C2H9N4Te4P (Cc), P = 2.5 GPa / PET-OMat-S+D3(BJ) (machine-learned potential) / V/N 13.6 Å³ per atom
Pd6FeHf (P4/mmm), -0.8% (001) biaxial strain / HSE06 / average DOS within approximately ±0.2 eV of the Fermi level 0.199 states/eV per atom / spin polarization near the Fermi level 0.67 % / maximum site-projected spin moment 3.906 Bohr magnetons
BaSi7P10 (P1), +0.8% (001) biaxial strain / HSE06 / V/N 20.7 Å³ per atom
AlNbO4 (P21212) / GW (G0W0 from r²SCAN) / theoretical minimum direct energy gap 4.213 eV
MnAgNaH6 (F-43m) / WC / lowest Γ-point phonon frequency excluding acoustic modes (imaginary reported as negative) -544.8 cm-1
GaAg2In6 (P-3m1) / PET-MAD-S 1.6 (machine-learned potential) / C11 53.49 GPa / C12 61.10 GPa / C13 40.04 GPa / C33 52.64 GPa / C44 7.67 GPa
SnGaBO4 (Pnma) / MACE-MPA-0 (machine-learned potential) / lowest Γ-point phonon frequency excluding acoustic modes (imaginary reported as negative) 70.91 cm-1
americium triiodide (P6_3/m) / r2SCAN (remark: doubtful; without LO-TO splitting) / top zone-centre optical mode 104 cm-1
Sn7Cu4Co (Cmm2) / MACE-MPA-0 (machine-learned potential) / lowest Γ-point phonon frequency excluding acoustic modes (imaginary reported as negative) 34.45 cm-1
Ag2CuAl3 (P4/mmm), on the lattice of Rh2CuAl3 / SevenNet-l3i5 (machine-learned potential) / C44 66.58 GPa / ν_VRH 0.429
SiGeC2 (P3m1), P = 4 GPa / HSE06 / a 3.127 Å / unit-cell parameter c 20.49 Å / density 4.775 g/cm^3 / average nearest-neighbor distance 1.901 Å / distance from silicon to the closest atom in its first coordination shell 1.872 Å / longest Si–X distance (X = first-shell neighbor) 1.906 Å
Sc2AsSe (Pmmn) / PET-MAD-S 1.6 (machine-learned potential) / heat of formation -1.75 eV atom⁻¹